Simulation summary

monoclinic Ga$_2$O$_3$(100) with a tetragonal InGaAs$_2$(100) [zincblende (110)] overlayer, coincidence cell 2
functional: r²SCAN+rVV10
work of separation: 0.393 J/m²
shortest distance across: 2.43 Å
interface dipole: -0.336 eV

tetragonal InGaAs$_2$(100) [zincblende (110)] with a monoclinic ZrS$_3$(001) overlayer
functional: r²SCAN+rVV10
work of separation: 0.256 J/m²
shortest distance across: 3.29 Å
interface dipole: -0.0283 eV

F-43m CdS(110) on Fm-3m ZrO2(110)
functional: r²SCAN+rVV10
work of separation: 0.695 J/m²
shortest distance across: 2.23 Å
interface dipole: 1.49 eV

ε-ZnO$_2$H$_2$(101) with a tetragonal Nb$_5$Si$_3$(100) overlayer
functional: r²SCAN+rVV10
remark: this method failed a lab check: work of separation
work of separation: 1.84 J/m²

hexagonal TaB$_2$(0001) with a hexagonal Hf(0001) overlayer
functional: r²SCAN+rVV10
work of separation: 7.37 J/m²
shortest distance across: 2.45 Å
contact potential: -1.58 eV

P21/c Pt5Se4(001) on Im-3m W(100), fit 4
functional: r²SCAN+rVV10
work of separation: 3.16 J/m²
shortest distance across: 2.45 Å
contact potential: 0.886 eV

γ′-Cu$_3$Al(021) with a fcc Au(111) overlayer, coincidence cell 4
functional: r²SCAN+rVV10
work of separation: 2.77 J/m²
shortest distance across: 2.54 Å
contact potential: 0.470 eV

cubic BaSnO$_3$(100) with a cubic Hg$_3$S$_2$Cl$_2$(100) overlayer
functional: r²SCAN+rVV10
work of separation: 0.724 J/m²
shortest distance across: 2.09 Å
interface dipole: 2.87 eV

cubic NaCl(100) with a cubic SrTiO$_3$(100) overlayer
functional: r²SCAN+rVV10
work of separation: 1.10 J/m²
shortest distance across: 2.52 Å
interface dipole: -0.277 eV

hexagonal LiO(10$\bar{1}$0) with an orthorhombic TiSi(001) overlayer
functional: r²SCAN+rVV10
remark: this method failed a lab check: work of separation
work of separation: 2.34 J/m²

cubic ZnS(100) with a columbite CaNb$_2$O$_6$(110) overlayer, coincidence cell 2
functional: r²SCAN+rVV10
work of separation: 0.666 J/m²
shortest distance across: 1.98 Å
interface dipole: -0.502 eV

fcc Co(111) with a WC-type MoP(10$\bar{1}$1) overlayer
functional: r²SCAN+rVV10
work of separation: 4.15 J/m²
shortest distance across: 2.32 Å
contact potential: -0.908 eV

M'-GdTaO$_4$(001) with a trigonal Ho$_2$O$_2$Se(01$\bar{1}$1) overlayer
functional: r²SCAN+rVV10
work of separation: 1.34 J/m²
shortest distance across: 2.09 Å
interface dipole: -0.334 eV

orthorhombic antiperovskite Sr$_3$SiO(010) with an orthorhombic Si$_2$N$_2$O(110) overlayer
functional: r²SCAN+rVV10
work of separation: 2.88 J/m²
shortest distance across: 1.62 Å
interface dipole: 2.73 eV

tetragonal MoO$_2$(100) with a rock-salt LaBi(100) overlayer
functional: r²SCAN+rVV10
work of separation: 1.24 J/m²
shortest distance across: 2.35 Å
contact potential: -2.39 eV

c-BN(110) with a cubic ZnS(110) overlayer
functional: r²SCAN+rVV10
work of separation: 0.210 J/m²
shortest distance across: 2.05 Å
interface dipole: -0.304 eV